Calculated properties

gaseous Zr(OH), name: hydroxozirconium | binary-encounter-Bethe (BEB) theory on G0W0 levels//ωB97X-D3(BJ) (remark: not checked against measurements) | total electron-impact ionization cross section at 50 eV 9.22 Å² | total electron-impact ionization cross section at 70 eV 9.03 Å² | total electron-impact ionization cross section at 100 eV 8.37 Å² | total electron-impact ionization cross section at 200 eV 6.35 Å² | total electron-impact ionization cross section at 500 eV 3.65 Å² | total electron-impact ionization cross section at 1000 eV 2.20 Å²
gaseous Ir(Me-amd), name: (N,N'-dimethylacetamidinato)iridium | binary-encounter-Bethe (BEB) theory on G0W0 levels//ωB97X-D3(BJ) (remark: not checked against measurements) | total electron-impact ionization cross section at 50 eV 26.5 Å² | total electron-impact ionization cross section at 70 eV 27.2 Å² | total electron-impact ionization cross section at 100 eV 26.0 Å² | total electron-impact ionization cross section at 200 eV 20.3 Å² | total electron-impact ionization cross section at 500 eV 11.8 Å² | total electron-impact ionization cross section at 1000 eV 7.14 Å²
gaseous MoCp2Br, name: bromobis(cyclopentadienyl)molybdenum | binary-encounter-Bethe (BEB) theory on G0W0 levels//ωB97X-D3(BJ) (remark: not checked against measurements) | total electron-impact ionization cross section at 50 eV 34.9 Å² | total electron-impact ionization cross section at 70 eV 35.9 Å² | total electron-impact ionization cross section at 100 eV 34.3 Å² | total electron-impact ionization cross section at 200 eV 26.5 Å² | total electron-impact ionization cross section at 500 eV 15.3 Å² | total electron-impact ionization cross section at 1000 eV 9.20 Å²
gaseous ZrEt, name: ethylzirconium | binary-encounter-Bethe (BEB) theory on G0W0 levels//ωB97X-D3(BJ) (remark: not checked against measurements; a ground state's spin is unsure) | total electron-impact ionization cross section at 50 eV 13.9 Å² | total electron-impact ionization cross section at 70 eV 13.7 Å² | total electron-impact ionization cross section at 100 eV 12.7 Å² | total electron-impact ionization cross section at 200 eV 9.51 Å² | total electron-impact ionization cross section at 500 eV 5.36 Å² | total electron-impact ionization cross section at 1000 eV 3.20 Å²
gaseous La(NEtMe)2(OH), name: bis(ethylmethylamido)(hydroxo)lanthanum | binary-encounter-Bethe (BEB) theory on Hartree-Fock orbitals with an ωB97M-V threshold (remark: not checked against measurements) | total electron-impact ionization cross section at 50 eV 26.6 Å² | total electron-impact ionization cross section at 70 eV 28.3 Å² | total electron-impact ionization cross section at 100 eV 27.7 Å² | total electron-impact ionization cross section at 200 eV 22.1 Å² | total electron-impact ionization cross section at 500 eV 13.0 Å² | total electron-impact ionization cross section at 1000 eV 7.89 Å²
gaseous FeI, name: iron monoiodide | binary-encounter-Bethe (BEB) theory on G0W0 levels//ωB97X-D3(BJ) (remark: not checked against measurements; a ground state's spin is unsure) | total electron-impact ionization cross section at 50 eV 9.84 Å² | total electron-impact ionization cross section at 70 eV 9.71 Å² | total electron-impact ionization cross section at 100 eV 9.04 Å² | total electron-impact ionization cross section at 200 eV 6.95 Å² | total electron-impact ionization cross section at 500 eV 4.11 Å² | total electron-impact ionization cross section at 1000 eV 2.53 Å²
gaseous Hf(NMe2)2(NEtMe), name: bis(dimethylamido)(ethylmethylamido)hafnium | binary-encounter-Bethe (BEB) theory on G0W0 levels//ωB97X-D3(BJ) (remark: not checked against measurements) | total electron-impact ionization cross section at 50 eV 33.8 Å² | total electron-impact ionization cross section at 70 eV 35.2 Å² | total electron-impact ionization cross section at 100 eV 33.9 Å² | total electron-impact ionization cross section at 200 eV 26.6 Å² | total electron-impact ionization cross section at 500 eV 15.4 Å² | total electron-impact ionization cross section at 1000 eV 9.32 Å²
gaseous TaF2(NH2), name: amidodifluorotantalum | binary-encounter-Bethe (BEB) theory on G0W0 levels//ωB97X-D3(BJ) (remark: not checked against measurements) | total electron-impact ionization cross section at 50 eV 9.66 Å² | total electron-impact ionization cross section at 70 eV 10.3 Å² | total electron-impact ionization cross section at 100 eV 10.3 Å² | total electron-impact ionization cross section at 200 eV 8.57 Å² | total electron-impact ionization cross section at 500 eV 5.28 Å² | total electron-impact ionization cross section at 1000 eV 3.27 Å²
gaseous NbO(OH)2, name: dihydroxooxoniobium | binary-encounter-Bethe (BEB) theory on G0W0 levels//ωB97X-D3(BJ) (remark: not checked against measurements) | total electron-impact ionization cross section at 50 eV 9.54 Å² | total electron-impact ionization cross section at 70 eV 10.4 Å² | total electron-impact ionization cross section at 100 eV 10.5 Å² | total electron-impact ionization cross section at 200 eV 8.85 Å² | total electron-impact ionization cross section at 500 eV 5.46 Å² | total electron-impact ionization cross section at 1000 eV 3.38 Å²
gaseous Sn(OH), name: hydroxotin | binary-encounter-Bethe (BEB) theory on G0W0 levels//ωB97X-D3(BJ) (remark: not checked against measurements) | total electron-impact ionization cross section at 50 eV 6.66 Å² | total electron-impact ionization cross section at 70 eV 6.68 Å² | total electron-impact ionization cross section at 100 eV 6.26 Å² | total electron-impact ionization cross section at 200 eV 4.76 Å² | total electron-impact ionization cross section at 500 eV 2.73 Å² | total electron-impact ionization cross section at 1000 eV 1.63 Å²
gaseous Sr(C5Me5), name: (pentamethylcyclopentadienyl)strontium | binary-encounter-Bethe (BEB) theory on G0W0 levels//ωB97X-D3(BJ) (remark: not checked against measurements) | total electron-impact ionization cross section at 50 eV 32.2 Å² | total electron-impact ionization cross section at 70 eV 32.6 Å² | total electron-impact ionization cross section at 100 eV 30.7 Å² | total electron-impact ionization cross section at 200 eV 23.4 Å² | total electron-impact ionization cross section at 500 eV 13.3 Å² | total electron-impact ionization cross section at 1000 eV 7.99 Å²
gaseous HfEtCl, name: chloro(ethyl)hafnium | binary-encounter-Bethe (BEB) theory on G0W0 levels//ωB97X-D3(BJ) (remark: not checked against measurements; the spin-orbit correction may lower a closed shell slightly too much) | total electron-impact ionization cross section at 50 eV 15.3 Å² | total electron-impact ionization cross section at 70 eV 15.5 Å² | total electron-impact ionization cross section at 100 eV 14.6 Å² | total electron-impact ionization cross section at 200 eV 11.1 Å² | total electron-impact ionization cross section at 500 eV 6.33 Å² | total electron-impact ionization cross section at 1000 eV 3.79 Å²
gaseous SnH2(NH2), name: amidodihydridotin | binary-encounter-Bethe (BEB) theory on G0W0 levels//ωB97X-D3(BJ) (remark: not checked against measurements) | total electron-impact ionization cross section at 50 eV 8.11 Å² | total electron-impact ionization cross section at 70 eV 8.15 Å² | total electron-impact ionization cross section at 100 eV 7.60 Å² | total electron-impact ionization cross section at 200 eV 5.69 Å² | total electron-impact ionization cross section at 500 eV 3.20 Å² | total electron-impact ionization cross section at 1000 eV 1.90 Å²
gaseous RuCl(CO)4, name: tetracarbonylchlororuthenium | binary-encounter-Bethe (BEB) theory on G0W0 levels//ωB97X-D3(BJ) (remark: not checked against measurements) | total electron-impact ionization cross section at 50 eV 18.9 Å² | total electron-impact ionization cross section at 70 eV 20.6 Å² | total electron-impact ionization cross section at 100 eV 20.6 Å² | total electron-impact ionization cross section at 200 eV 17.2 Å² | total electron-impact ionization cross section at 500 eV 10.5 Å² | total electron-impact ionization cross section at 1000 eV 6.47 Å²
gaseous Li(MeCp), name: (methylcyclopentadienyl)lithium | binary-encounter-Bethe (BEB) theory on G0W0 levels//ωB97X-D3(BJ) (remark: not checked against measurements) | total electron-impact ionization cross section at 50 eV 17.3 Å² | total electron-impact ionization cross section at 70 eV 17.8 Å² | total electron-impact ionization cross section at 100 eV 16.9 Å² | total electron-impact ionization cross section at 200 eV 13.1 Å² | total electron-impact ionization cross section at 500 eV 7.53 Å² | total electron-impact ionization cross section at 1000 eV 4.53 Å²
gaseous aniline | binary-encounter-Bethe (BEB) theory on G0W0 levels//ωB97X-D3(BJ) (remark: not checked against measurements) | total electron-impact ionization cross section at 50 eV 16.2 Å² | total electron-impact ionization cross section at 70 eV 17.0 Å² | total electron-impact ionization cross section at 100 eV 16.5 Å² | total electron-impact ionization cross section at 200 eV 13.0 Å² | total electron-impact ionization cross section at 500 eV 7.59 Å² | total electron-impact ionization cross section at 1000 eV 4.60 Å²
gaseous HfCl2, name: hafnium dichloride | binary-encounter-Bethe (BEB) theory on G0W0 levels//ωB97X-D3(BJ) (remark: not checked against measurements) | total electron-impact ionization cross section at 50 eV 11.9 Å² | total electron-impact ionization cross section at 70 eV 12.1 Å² | total electron-impact ionization cross section at 100 eV 11.3 Å² | total electron-impact ionization cross section at 200 eV 8.60 Å² | total electron-impact ionization cross section at 500 eV 4.88 Å² | total electron-impact ionization cross section at 1000 eV 2.92 Å²
gaseous Ru(C6H6), name: (benzene)ruthenium | binary-encounter-Bethe (BEB) theory on G0W0 levels//ωB97X-D3(BJ) (remark: not checked against measurements) | total electron-impact ionization cross section at 50 eV 23.3 Å² | total electron-impact ionization cross section at 70 eV 24.0 Å² | total electron-impact ionization cross section at 100 eV 23.0 Å² | total electron-impact ionization cross section at 200 eV 18.0 Å² | total electron-impact ionization cross section at 500 eV 10.5 Å² | total electron-impact ionization cross section at 1000 eV 6.35 Å²
gaseous Mo(MeCp)(CO)2(NO), name: dicarbonyl(methylcyclopentadienyl)(nitrosyl)molybdenum | binary-encounter-Bethe (BEB) theory on G0W0 levels//ωB97X-D3(BJ) (remark: not checked against measurements) | total electron-impact ionization cross section at 50 eV 27.5 Å² | total electron-impact ionization cross section at 70 eV 29.5 Å² | total electron-impact ionization cross section at 100 eV 29.1 Å² | total electron-impact ionization cross section at 200 eV 23.7 Å² | total electron-impact ionization cross section at 500 eV 14.2 Å² | total electron-impact ionization cross section at 1000 eV 8.67 Å²
gaseous Ni(CO)2(NH3), name: amminedicarbonylnickel | binary-encounter-Bethe (BEB) theory on G0W0 levels//ωB97X-D3(BJ) (remark: not checked against measurements) | total electron-impact ionization cross section at 50 eV 12.8 Å² | total electron-impact ionization cross section at 70 eV 14.2 Å² | total electron-impact ionization cross section at 100 eV 14.6 Å² | total electron-impact ionization cross section at 200 eV 13.0 Å² | total electron-impact ionization cross section at 500 eV 8.57 Å² | total electron-impact ionization cross section at 1000 eV 5.48 Å²
gaseous Cr(CO)5(OH2), name: aquapentacarbonylchromium | binary-encounter-Bethe (BEB) theory on Hartree-Fock orbitals with an ωB97M-V threshold (remark: not checked against measurements; its ionization threshold is unsure) | total electron-impact ionization cross section at 50 eV 16.3 Å² | total electron-impact ionization cross section at 70 eV 18.5 Å² | total electron-impact ionization cross section at 100 eV 19.1 Å² | total electron-impact ionization cross section at 200 eV 16.7 Å² | total electron-impact ionization cross section at 500 eV 10.6 Å² | total electron-impact ionization cross section at 1000 eV 6.67 Å²
gaseous Y(SH), name: (sulfanyl)yttrium | binary-encounter-Bethe (BEB) theory on G0W0 levels//ωB97X-D3(BJ) (remark: not checked against measurements) | total electron-impact ionization cross section at 50 eV 11.4 Å² | total electron-impact ionization cross section at 70 eV 10.9 Å² | total electron-impact ionization cross section at 100 eV 9.86 Å² | total electron-impact ionization cross section at 200 eV 7.11 Å² | total electron-impact ionization cross section at 500 eV 3.91 Å² | total electron-impact ionization cross section at 1000 eV 2.31 Å²
gaseous Mo(PhEt)2, name: bis(ethylbenzene)molybdenum | binary-encounter-Bethe (BEB) theory on G0W0 levels//ωB97X-D3(BJ) (remark: not checked against measurements) | total electron-impact ionization cross section at 50 eV 50.2 Å² | total electron-impact ionization cross section at 70 eV 51.7 Å² | total electron-impact ionization cross section at 100 eV 49.3 Å² | total electron-impact ionization cross section at 200 eV 38.2 Å² | total electron-impact ionization cross section at 500 eV 22.0 Å² | total electron-impact ionization cross section at 1000 eV 13.3 Å²
gaseous GeH2(NMe2), name: (dimethylamido)dihydridogermanium | binary-encounter-Bethe (BEB) theory on G0W0 levels//ωB97X-D3(BJ) (remark: not checked against measurements) | total electron-impact ionization cross section at 50 eV 12.8 Å² | total electron-impact ionization cross section at 70 eV 13.2 Å² | total electron-impact ionization cross section at 100 eV 12.6 Å² | total electron-impact ionization cross section at 200 eV 9.67 Å² | total electron-impact ionization cross section at 500 eV 5.53 Å² | total electron-impact ionization cross section at 1000 eV 3.32 Å²